DFT results

* P segregated at the Σ3 (111)[1-10] symmetric tilt grain boundary in fcc Ir, preferred segregation site, areal solute density 1/0.77 nm⁻²: r²SCAN smallest P-Ir spacing around the P solute 2.37 angstrom, P solute charge from Bader analysis 0.16 e, Voronoi polyhedral volume of the P solute atom 14.0 Å³
* P substituting for Ir at the Σ5 (310)[001] symmetric tilt grain boundary in IrAl with the CsCl structure, preferred segregation site, areal solute density 1/0.85 nm⁻²: r²SCAN smallest P-Ir spacing around the P solute 2.27 angstrom, smallest P-Al spacing around the P solute 2.43 angstrom, P solute charge from Bader analysis -0.36 e, Voronoi polyhedral volume of the P solute atom 13.6 Å³